When As2Br2SSe [Pm] is calculated with HSE06+D3, the energy of mixing from AsSBr and AsSeBr in the P21/m structure is 3.031 meV/atom.